Computed values

HSE06 on r2SCAN geometries run on MoC (P-6m2), Al migration by the vacancy mechanism, on C's site, paired with a vacancy of C (remark: not checked against measurements; an upper bound; a hybrid on so coarse a k-mesh is unreliable in a metal; activation energies built on it missed their lab check) finished: migration barrier (within the (001) plane) = 2.43 eV
r²SCAN run on Al3Y (P6_3/mmc), aluminum–yttrium divacancy (remark: this method missed its lab check on diffusion in compounds; a lower path may exist) finished: migration barrier (in the basal plane) = 2.45 eV, activation energy of diffusion, formation plus migration (in the basal plane, stoichiometric crystal at 300 °C) = 5.74 eV, migration barrier counted from the lowest metastable state on its path (in the basal plane) = 2.38 eV, migration barrier (along c) = 1.76 eV, activation energy of diffusion, formation plus migration (along c, stoichiometric crystal at 300 °C) = 5.04 eV, migration barrier counted from the lowest metastable state on its path (along c) = 1.69 eV
PBEsol on r2SCAN geometries run on NiSi (Pnma), Au(i) diffusion, lattice parameters b < a < c (remark: not checked against measurements) finished: migration barrier (along [010]) = 2.44 eV, migration barrier (within the (100) plane) = 2.68 eV, migration barrier (in all three dimensions) = 2.70 eV, solution energy at the highest saddle (against bulk Au) = 4.63 eV
RPBE run on Si adatom on Si-terminated W5Si3-type W5Si3(101), surface atoms displaced to the lowest-energy structure found in the as-cut cell (remark: the same calculation in r2SCAN missed its lab check on pure metals' adatoms; a lower path may exist; a lower form of the defect may exist; uses lower magnetic states in which it wasn't relaxed) finished: migration barrier (across [-1-11]) = 1.19 eV, activation energy of diffusion, formation plus migration (across [-1-11], stoichiometric crystal at 300 °C) = 1.52 eV
RPBE run on Al adatom on Al-terminated θ-CuAl2(110), surface atoms displaced to the lowest-energy structure found in the as-cut cell (remark: the same calculation in r2SCAN missed its lab check on pure metals' adatoms) finished: migration barrier (along [1-11]) = 0.50 eV, activation energy of diffusion, formation plus migration (along [1-11], stoichiometric crystal at 300 °C) = 0.82 eV, migration barrier (across [1-11]) = 0.29 eV, activation energy of diffusion, formation plus migration (across [1-11], stoichiometric crystal at 300 °C) = 0.62 eV
PBEsol run on the W vacancy on bcc W(111), ideal cut (remark: the same calculation in r2SCAN missed its lab check on pure metals' adatoms; this ideal face wouldn't be stable in equilibrium) finished: migration barrier = 2.02 eV, activation energy of diffusion, formation plus migration = 2.82 eV
r²SCAN run on wurtzite AlN (P63mc), Sb migration by the interstitial mechanism, path: the lowest for long-range travel within one plane, charge -1 (remark: depends on the cell's size; not checked against measurements) finished: migration barrier = 2.42 eV
PBEsol run on Pd2Si (P-62m), interstitial Si (remark: the same calculation in r2SCAN missed its lab check on diffusion in compounds; the crystal distorts easily, so it may depend on the cell) finished: migration barrier (along c) = 0.00 eV, activation energy of diffusion, formation plus migration (along c, stoichiometric crystal at 300 °C) = 0.75 eV
HSE06 run on Si2N2O (Cmc2_1), La(i) diffusion, path: the lowest for long-range travel along one line, charge +3 (remark: not checked against measurements) finished: migration barrier = 1.65 eV, migration volume (positive if pressure raises the barrier) = 0.5 Å³, slope of the migration barrier with tensile biaxial strain in the (001) plane = -37 meV/%, slope of the migration barrier with tensile strain under uniaxial stress along [100] = 16 meV/%
HSE06 run on CuAu-I ordered In0.5Ga0.5As, O(i) diffusion, an ordered alloy, path: the lowest for long-range travel within one plane, charge 0 (remark: not checked against measurements) finished: migration barrier = 1.66 eV
PBEsol on r2SCAN geometries run on Zr (P6_3/mmc), vacancy-mediated Al diffusion, substitutional on the Zr site, paired with V_Zr (remark: not checked against measurements) finished: migration barrier (within the (001) plane) = 1.07 eV, upper bound on the migration barrier (in all three dimensions) = 1.13 eV, top of the highest hop in which the guest moves (above the lowest guest-vacancy pair) = 1.07 eV, solute-vacancy binding energy (positive if they attract) = -0.01 eV
r²SCAN run on diffusion of the Al self-interstitial along the coincidence interface of CoAl(110) with Si-terminated 3C-SiC(111), 8:11 supercell match, relative rotation 12.4°, with the strain (3.1% and -3.3%) applied to SiC (remark: this method missed its lab check; an idealized interface; metastable, as the host can rebuild around the defect; the host has moments that may be an artifact; not relaxed in its magnetic state; the interface was relaxed in a higher electronic state) finished: migration barrier (along [1-10]) = 1.76 eV